Simulation summary

GGA-PBEsol predicts that the band of the N-H stretch of NH bonded to Al and Mo (one mode per cell) at the reacting site after the step N-H* + MoO2Cl2 → N-MoO2Cl* + HCl on (101̄0) face of AlN whose topmost Al atoms each carry one NH₂ and whose topmost N atoms each carry one H (in-plane cell area of 0.9 nm²) (remark: the product may have lower forms) has an average bond length for the stretching mode of 1.034 Å.
rev-vdW-DF2 predicts that the band of the Mo-N stretch of N bonded to Mo and Si (mixed with the twist of NH2 bonded to two Si; one mode per cell) at the reacting site after the step N-H* + MoCl5 → N-MoCl4* + HCl on β-Si₃N₄(0001) with 6.0 NH₂/nm² and 6.0 NH/nm² (in-plane cell area of 1.5 nm²) (remark: the product may have lower forms) has an average bond length for the stretching mode of 1.737 Å.
r2SCAN+rVV10 gives the band of the Si-H stretch of SiH bonded to two C and Si (2 modes per cell) at the reacting site before the step CH3(g) + H* → CH4(g) (at a surface Si atom) on H-covered 3C-SiC(001)-2×1 (in-plane cell area of 1.5 nm²) an average bond length for the stretching mode of 1.485 Å and a Cartesian IFC between the bonded atoms in the bond direction of 16.4 eV/Å².
GGA-PBEsol predicts that the band of the Si-Cl stretch of Cl bonded to Si (mixed with the motion of the slab's own bonds; one mode per cell) at the reacting site after the step SiH3Cl(g) → SiH3* + Cl* (at two bonded surface atoms (bare Si and bare Si)) on otherwise H-covered Si(110) (1.3 nm² cell) (remark: the product may have lower forms) has an average bond length for the stretching mode of 2.096 Å.